Relaxed structures from a DFT study of these cases:
- rutile TiO2 with 1 Y for Ti and 1 Cl for O in 16 formula units; lowest arrangement found, stress-free
- anatase TiO2 with 1 Y for Ti and 1 Cl for O in 16 formula units; lowest arrangement found, stress-free
- α-PbO2-type TiO2 with 1 Y for Ti and 1 Cl for O in 16 formula units; lowest arrangement found, stress-free

They can include metastable forms, forms that only their symmetry keeps from distorting, and reference structures, such as a clean host or a free molecule. Many lattices were held, and may come from another functional. Learned potentials proposed many of the starting structures, and made any amorphous part.

A crystal, started in the rutile structure (1 Cl, 31 O, 15 Ti and 1 Y atoms), loosely relaxed in PBEsol with the lattice free:
48
Lattice="4.5945 4.5501 5.9835 4.5849 4.5592 -5.983 -4.7823 4.7467 -5.9905" pbc="T T T"
O 0.619 8.48 -10.476
Ti -0.167 9.27 -8.898
O 0.641 8.372 -7.512
Ti 2.333 6.837 -7.407
Ti -0.337 4.975 -6.136
O 1.231 6.053 -5.961
O -1.6 7.853 -6.006
O 1.287 10.596 -5.999
O 3.112 7.812 -5.934
Ti -0.099 9.179 -5.894
O 3.601 5.494 -4.511
O -1.146 5.565 -4.494
Ti 2.339 6.832 -4.495
O 0.745 8.326 -4.479
O 5.483 8.282 -4.495
O 3.715 10.098 -4.493
Ti 2.392 11.333 -4.492
O 3.118 7.808 -3.061
O 3.143 3.152 -3.031
O 1.236 6.047 -3.033
O 5.97 5.961 -2.972
O -1.606 7.856 -2.983
Ti -0.121 9.209 -2.993
Ti 4.644 9.2 -2.979
O 1.291 10.6 -2.989
Ti -0.334 4.973 -2.854
O 5.924 10.523 -2.852
O -1.54 3.453 -2.656
O 3.584 10.207 -1.663
Ti 2.336 6.833 -1.586
Ti 2.144 2.401 -1.539
O 0.82 3.74 -1.524
O 3.654 5.495 -1.522
O 5.407 8.295 -1.477
O 0.638 8.371 -1.475
Ti 6.727 6.951 -1.442
O -1.005 5.653 -1.344
O 3.05 8.007 -0.352
O 1.336 5.968 -0.155
O 1.382 1.405 -0.024
Ti 0.056 4.645 -0.026
O 7.731 7.704 0.037
Ti -0.154 9.266 -0.01
Ti 2.235 2.329 1.503
O 3.779 5.334 1.49
Y 2.382 7.057 1.487
Cl 5.2 8.021 1.489
O 3.668 5.486 4.474

A crystal, started in the rutile structure (Ti15YO31Cl), loosely relaxed in PBEsol with the lattice free:
{"group": "Cm", "cell": {"a": 11.976, "b": 12.906, "c": 8.982, "beta": 131.09}, "sites": [["Cl", "2a", 0.4046, 0.5, 0.2949], ["O", "2a", 0.0885, 0.5, 0.6714], ["O", "2a", 0.1028, 0, 0.7048], ["O", "2a", 0.1596, 0.5, 0.3089], ["O", "2a", 0.1729, 0, 0.346], ["O", "2a", 0.3355, 0.5, 0.6851], ["O", "2a", 0.3701, 0, 0.711], ["O", "2a", 0.406, 0, 0.3032], ["O", "4b", 0.1019, 0.2421, 0.1985], ["O", "4b", 0.12, 0.4014, 0.9942], ["O", "4b", 0.123, 0.3466, 0.4913], ["O", "4b", 0.1411, 0.1526, 0.5207], ["O", "4b", 0.1486, 0.1018, 0.0088], ["O", "4b", 0.1536, 0.2467, 0.8098], ["O", "4b", 0.3437, 0.3981, 0.977], ["O", "4b", 0.357, 0.2538, 0.2024], ["O", "4b", 0.3778, 0.3483, 0.5064], ["O", "4b", 0.3791, 0.1539, 0.4977], ["O", "4b", 0.3826, 0.0979, 0.0011], ["O", "4b", 0.4095, 0.2561, 0.8161], ["Ti", "2a", 0.0151, 0.5, 0.026], ["Ti", "2a", 0.1187, 0.5, 0.478], ["Ti", "2a", 0.1739, 0, 0.5637], ["Ti", "2a", 0.2125, 0.5, 0.9381], ["Ti", "2a", 0.2586, 0, 0.0077], ["Ti", "2a", 0.3732, 0, 0.4869], ["Ti", "2a", 0.3932, 0.5, 0.5453], ["Ti", "4b", 0.1116, 0.2494, 0.9843], ["Ti", "4b", 0.2381, 0.2491, 0.4717], ["Ti", "4b", 0.3567, 0.2521, 0.9802], ["Ti", "4b", 0.4895, 0.2524, 0.4738], ["Y", "2a", 0.0085, 0, 0.024]]}

A crystal, started in the rutile structure (Ti15YO31Cl), relaxed in PBEsol with the lattice free:
{"group": "Cm", "cell": {"a": 11.964, "b": 12.893, "c": 9.029, "beta": 131.11}, "sites": [["Cl", "2a", 0.403, 0.5, 0.2918], ["O", "2a", 0.088, 0.5, 0.669], ["O", "2a", 0.1034, 0, 0.7021], ["O", "2a", 0.1585, 0.5, 0.3066], ["O", "2a", 0.1721, 0, 0.3431], ["O", "2a", 0.3352, 0.5, 0.682], ["O", "2a", 0.3691, 0, 0.7095], ["O", "2a", 0.4038, 0, 0.3], ["O", "4b", 0.0926, 0.2395, 0.1835], ["O", "4b", 0.1201, 0.4014, 0.9927], ["O", "4b", 0.1263, 0.3464, 0.4962], ["O", "4b", 0.1416, 0.152, 0.5227], ["O", "4b", 0.1449, 0.1015, 0.999], ["O", "4b", 0.1512, 0.2482, 0.8019], ["O", "4b", 0.3427, 0.3973, 0.9727], ["O", "4b", 0.3473, 0.253, 0.1893], ["O", "4b", 0.38, 0.1537, 0.5026], ["O", "4b", 0.3819, 0.3485, 0.51], ["O", "4b", 0.3826, 0.0984, 0.9997], ["O", "4b", 0.4072, 0.2545, 0.8072], ["Ti", "2a", 0.0168, 0.5, 0.0237], ["Ti", "2a", 0.1177, 0.5, 0.4745], ["Ti", "2a", 0.1728, 0, 0.5592], ["Ti", "2a", 0.2129, 0.5, 0.9346], ["Ti", "2a", 0.2574, 0, 0.0008], ["Ti", "2a", 0.3729, 0, 0.4838], ["Ti", "2a", 0.3932, 0.5, 0.5431], ["Ti", "4b", 0.0208, 0.2485, 0.5357], ["Ti", "4b", 0.1397, 0.2491, 0.0207], ["Ti", "4b", 0.2729, 0.25, 0.5398], ["Ti", "4b", 0.3851, 0.2526, 0.0172], ["Y", "2a", 0.0091, 0, 0.0225]]}

A crystal, started in the rutile structure (Ti15YO31Cl), relaxed in r2SCAN+rVV10 with the lattice free:
{"group": "Cm", "cell": {"a": 12.012, "b": 12.88, "c": 9.026, "beta": 131.32}, "sites": [["Cl", "2a", 0.4038, 0.5, 0.2918], ["O", "2a", 0.0879, 0.5, 0.669], ["O", "2a", 0.1035, 0, 0.7028], ["O", "2a", 0.1583, 0.5, 0.3063], ["O", "2a", 0.1728, 0, 0.3439], ["O", "2a", 0.3356, 0.5, 0.6818], ["O", "2a", 0.3693, 0, 0.7107], ["O", "2a", 0.4037, 0, 0.2997], ["O", "4b", 0.0934, 0.2396, 0.1853], ["O", "4b", 0.1202, 0.4013, 0.9925], ["O", "4b", 0.1261, 0.3466, 0.496], ["O", "4b", 0.1421, 0.1519, 0.5233], ["O", "4b", 0.1454, 0.1016, 0.0002], ["O", "4b", 0.151, 0.248, 0.8017], ["O", "4b", 0.3424, 0.3969, 0.9718], ["O", "4b", 0.3485, 0.253, 0.1914], ["O", "4b", 0.3802, 0.1536, 0.5028], ["O", "4b", 0.3813, 0.3485, 0.5091], ["O", "4b", 0.3824, 0.0984, 0.9996], ["O", "4b", 0.4073, 0.2548, 0.8072], ["Ti", "2a", 0.0162, 0.5, 0.0219], ["Ti", "2a", 0.1172, 0.5, 0.474], ["Ti", "2a", 0.1731, 0, 0.5602], ["Ti", "2a", 0.2133, 0.5, 0.9348], ["Ti", "2a", 0.2573, 0, 0.0006], ["Ti", "2a", 0.3727, 0, 0.4838], ["Ti", "2a", 0.3922, 0.5, 0.5421], ["Ti", "4b", 0.0199, 0.2486, 0.5338], ["Ti", "4b", 0.1399, 0.249, 0.021], ["Ti", "4b", 0.272, 0.25, 0.5381], ["Ti", "4b", 0.3851, 0.2524, 0.0174], ["Y", "2a", 0.0087, 0, 0.0219]]}

A crystal, started in the rutile structure (Ti15YO31Cl), relaxed in LDA with the lattice free:
{"group": "Cm", "cell": {"a": 11.887, "b": 12.794, "c": 8.923, "beta": 131.44}, "sites": [["Cl", "2a", 0.404, 0.5, 0.2925], ["O", "2a", 0.0883, 0.5, 0.6682], ["O", "2a", 0.1028, 0, 0.702], ["O", "2a", 0.1601, 0.5, 0.3068], ["O", "2a", 0.1712, 0, 0.3436], ["O", "2a", 0.3343, 0.5, 0.6828], ["O", "2a", 0.3716, 0, 0.7111], ["O", "2a", 0.4027, 0, 0.2983], ["O", "4b", 0.0956, 0.24, 0.1895], ["O", "4b", 0.1212, 0.4011, 0.9937], ["O", "4b", 0.1255, 0.3466, 0.4948], ["O", "4b", 0.142, 0.1516, 0.5234], ["O", "4b", 0.145, 0.1018, 0.9994], ["O", "4b", 0.1517, 0.2482, 0.8026], ["O", "4b", 0.3431, 0.3969, 0.9734], ["O", "4b", 0.3502, 0.2531, 0.1944], ["O", "4b", 0.3797, 0.1534, 0.5018], ["O", "4b", 0.3814, 0.3486, 0.5095], ["O", "4b", 0.3821, 0.0985, 0.9986], ["O", "4b", 0.4079, 0.2544, 0.8082], ["Ti", "2a", 0.0154, 0.5, 0.0211], ["Ti", "2a", 0.1169, 0.5, 0.474], ["Ti", "2a", 0.1733, 0, 0.5613], ["Ti", "2a", 0.2135, 0.5, 0.9365], ["Ti", "2a", 0.2574, 0, 0.0007], ["Ti", "2a", 0.3726, 0, 0.4844], ["Ti", "2a", 0.391, 0.5, 0.5413], ["Ti", "4b", 0.0183, 0.2485, 0.5306], ["Ti", "4b", 0.1392, 0.2492, 0.0204], ["Ti", "4b", 0.27, 0.2499, 0.534], ["Ti", "4b", 0.3849, 0.2526, 0.0167], ["Y", "2a", 0.0087, 0, 0.0213]]}

A crystal, started in the columbite structure (1 Cl, 31 O, 15 Ti and 1 Y atoms), loosely relaxed in PBEsol with the lattice free:
48
Lattice="4.5928 5.4339 -0.039 4.743 -5.5584 -0.1203 0.1718 -0.0726 -9.9476" pbc="T T T"
O 3.688 -3.566 -9.688
O 8.565 -0.918 -9.745
O 3.862 -0.792 -9.674
O 3.601 1.95 -9.641
Ti 5.11 -4.691 -9.129
Ti 7.245 -1.962 -8.825
Ti 2.493 -1.818 -8.751
Ti 4.879 0.829 -8.841
O 6.141 -3.505 -8.215
O 5.944 -0.868 -7.998
O 1.453 -0.576 -8.042
O 6.085 2.023 -7.952
O 3.966 0.457 -7.302
Cl 8.304 0.377 -7.212
O 3.548 -2.163 -7.093
O 3.502 3.238 -7.103
Ti 4.856 -1.021 -6.412
Y 2.346 1.379 -6.21
Ti 6.893 1.959 -6.186
Ti 4.329 4.074 -5.668
O 5.784 0.626 -5.461
O 5.973 -2.201 -5.449
O 6.007 3.336 -5.356
O 0.767 0.323 -5.167
O 3.557 -0.521 -4.744
O 3.49 -3.363 -4.595
O 3.676 2.327 -4.627
O 8.043 -0.705 -4.478
Ti 4.632 -4.599 -3.798
Ti 6.787 -1.926 -3.77
Ti 4.754 0.981 -3.813
Ti 2.504 -1.675 -3.661
O 6.047 -3.556 -3.049
O 5.675 -0.73 -2.995
O 6.008 2.008 -2.971
O 1.099 -0.758 -2.866
O 8.29 0.51 -2.165
O 3.643 0.623 -2.227
O 3.49 -2.133 -2.143
O 3.338 3.327 -2.115
Ti 2.501 1.736 -1.337
Ti 7.096 1.668 -1.329
Ti 4.659 4.362 -1.31
Ti 4.794 -1.031 -1.226
O 6.04 -2.176 -0.571
O 1.149 0.603 -0.584
O 5.785 0.547 -0.528
O 5.945 3.287 -0.485

A crystal, started in the columbite structure (1 Cl, 31 O, 15 Ti and 1 Y atoms), relaxed in PBEsol with the lattice free:
48
Lattice="4.5255 5.4552 0.0401 4.7877 -5.6719 0.0338 -0.0811 -0.0045 -9.8519" pbc="T T T"
O 3.412 -3.623 -9.51
O 3.204 2.071 -9.459
O 8.237 -0.855 -9.368
O 3.569 -0.812 -9.424
Ti 4.735 -4.598 -8.669
Ti 4.349 0.849 -8.749
Ti 2.158 -1.846 -8.646
Ti 6.933 -1.921 -8.506
O 5.588 2.012 -7.961
O 1.061 -0.636 -7.815
O 5.935 -0.532 -7.761
O 5.881 -3.414 -7.679
O 3.071 -2.483 -7.183
O 3.452 0.609 -7.064
O 8.298 0.383 -7.017
O 3.297 3.39 -6.991
Ti 6.721 1.249 -6.679
Y 4.567 -1.282 -6.162
Ti 2.366 1.809 -6.1
Ti 4.611 4.485 -6.112
O 5.669 0.58 -5.308
O 1.086 0.65 -5.306
O 6.204 -2.334 -5.179
O 5.773 3.454 -5.191
Cl 3.587 -3.479 -4.742
O 3.427 2.023 -4.512
O 8.339 -0.851 -4.436
O 3.511 -0.66 -4.312
Ti 4.628 0.871 -3.715
Ti 7.033 -1.944 -3.615
Ti 2.279 -1.817 -3.608
Ti 4.992 -4.965 -3.53
O 6.072 -3.608 -2.812
O 5.752 -0.823 -2.828
O 5.923 1.953 -2.847
O 1.1 -0.683 -2.727
O 3.429 -2.202 -2.031
O 8.259 0.457 -2.035
O 3.599 0.612 -2.009
O 3.335 3.359 -2.001
Ti 2.384 1.733 -1.285
Ti 4.784 -1.134 -1.197
Ti 7.008 1.592 -1.244
Ti 4.547 4.413 -1.046
O 5.673 0.526 -0.437
O 1.069 0.634 -0.392
O 5.819 3.265 -0.409
O 5.97 -2.214 -0.306

A crystal, started in the columbite structure (1 Cl, 31 O, 15 Ti and 1 Y atoms), loosely relaxed in r2SCAN+rVV10 with the lattice free:
48
Lattice="4.5363 5.4647 0.039 4.7724 -5.6595 0.038 -0.0841 -0.0001 -9.8689" pbc="T T T"
O 3.394 -3.6 -9.526
O 3.209 2.082 -9.472
O 3.56 -0.792 -9.443
O 8.223 -0.828 -9.387
Ti 4.361 0.861 -8.761
Ti 4.719 -4.578 -8.67
Ti 2.154 -1.834 -8.669
Ti 6.926 -1.897 -8.522
O 5.581 2.038 -7.963
O 1.053 -0.623 -7.831
O 5.918 -0.514 -7.788
O 5.858 -3.387 -7.682
O 3.064 -2.465 -7.203
O 3.448 0.619 -7.078
O 8.279 0.41 -7.029
O 3.301 3.396 -7.004
Ti 6.71 1.29 -6.674
Y 4.563 -1.274 -6.177
Ti 2.371 1.815 -6.108
Ti 4.619 4.492 -6.127
O 1.094 0.642 -5.311
O 5.671 0.589 -5.309
O 6.198 -2.32 -5.177
O 5.778 3.449 -5.217
Cl 3.583 -3.468 -4.743
O 3.432 2.033 -4.516
O 8.334 -0.829 -4.441
O 3.496 -0.646 -4.321
Ti 4.634 0.882 -3.71
Ti 7.04 -1.924 -3.622
Ti 2.275 -1.805 -3.617
Ti 4.989 -4.94 -3.533
O 6.056 -3.592 -2.804
O 5.747 -0.805 -2.832
O 5.917 1.974 -2.848
O 1.1 -0.676 -2.732
O 3.424 -2.198 -2.04
O 8.257 0.465 -2.032
O 3.595 0.614 -2.008
O 3.345 3.359 -2.006
Ti 2.381 1.737 -1.275
Ti 4.773 -1.126 -1.204
Ti 7.008 1.606 -1.243
Ti 4.546 4.426 -1.056
O 5.677 0.534 -0.437
O 1.073 0.636 -0.384
O 5.82 3.278 -0.411
O 5.961 -2.209 -0.308

A crystal, started in the columbite structure (1 Cl, 31 O, 15 Ti and 1 Y atoms), loosely relaxed in LDA with the lattice free:
48
Lattice="4.514 5.4048 0.0314 4.7211 -5.5744 0.0449 -0.0831 0.0126 -9.7773" pbc="T T T"
O 3.348 -3.522 -9.424
O 3.538 -0.766 -9.36
O 3.179 2.087 -9.375
O 8.157 -0.772 -9.286
Ti 4.339 0.868 -8.677
Ti 4.667 -4.494 -8.567
Ti 2.142 -1.798 -8.595
Ti 6.868 -1.852 -8.452
O 5.529 2.064 -7.896
O 1.041 -0.583 -7.765
O 5.878 -0.447 -7.709
O 5.795 -3.302 -7.59
O 3.031 -2.419 -7.127
O 3.429 0.624 -7.012
O 8.221 0.43 -6.948
O 3.279 3.374 -6.945
Ti 6.644 1.296 -6.615
Y 4.53 -1.241 -6.131
Ti 4.591 4.451 -6.093
Ti 2.349 1.805 -6.048
O 1.09 0.637 -5.265
O 5.622 0.598 -5.256
O 5.752 3.398 -5.188
O 6.139 -2.267 -5.128
Cl 3.55 -3.422 -4.712
O 3.398 2.026 -4.464
O 8.277 -0.801 -4.403
O 3.477 -0.632 -4.286
Ti 4.598 0.868 -3.67
Ti 6.994 -1.887 -3.584
Ti 2.249 -1.79 -3.603
Ti 4.936 -4.868 -3.492
O 6.003 -3.524 -2.776
O 5.699 -0.771 -2.808
O 5.885 1.958 -2.829
O 1.095 -0.675 -2.699
O 3.396 -2.163 -2.029
O 8.204 0.478 -2.007
O 3.579 0.607 -1.977
O 3.326 3.328 -1.986
Ti 2.355 1.731 -1.256
Ti 4.717 -1.093 -1.207
Ti 6.943 1.615 -1.23
Ti 4.518 4.398 -1.052
O 5.633 0.547 -0.428
O 1.061 0.636 -0.38
O 5.794 3.245 -0.425
O 5.917 -2.167 -0.304
